When adsorbed SiH₄ on CoSi(100) (mixed Co/Si termination, 13.7 Si/nm² preadsorbed) (supercell area of 1.17 nm²) is calculated with RPBE//rev-vdW-DF2 (remark: the same calculation in rev-vdW-DF2 missed its lab check on clean surfaces), the adsorption energy (negative if bound) is 0.13 eV.
When non-polar orthorhombic (Pbcn) Hf0.5Zr0.5O2 with Sn on 6.25% of the cation sites (clamped to the polar phase's (111) plane at +2% biaxial strain, in its own lowest orientation, one quasi-random Hf15Zr15Sn2O64 cell) is calculated with HSE06 on r²SCAN+rVV10 geometries (remark: not checked against measurements), the computed band gap (counting any defect levels) is 5.90 eV.
When fluorine-doped TiO₂ in the anatase (I41/amd) structure (F on 3.12% of O sites, 1.8×10²¹ F atoms per cm³) (non-SOC calculation, ordered array of neutral impurities, host at its undoped r2SCAN lattice constants) is calculated with r²SCAN (remark: not checked against measurements), the Fermi level above the conduction band edge (undoped host with as many electrons in rigid bands) is 0.449 eV and the density of states at the Fermi level (undoped host with as many electrons in rigid bands) is 8.6e+21 per eV per cm³.
When an Al-on-Zr substitution adjacent to a C-on-O substitution (AlZr–CO) in monoclinic zirconia (space group P2₁/c, monoclinic) (lowest-energy configuration for each charge state) is calculated with HSE (remark: not checked against measurements), the relaxation volume (charge +2, Fermi level at the valence band top) is 1.4 Å³ and the relaxation volume (charge +2, Fermi level at the conduction band bottom) is 0.3 Å³.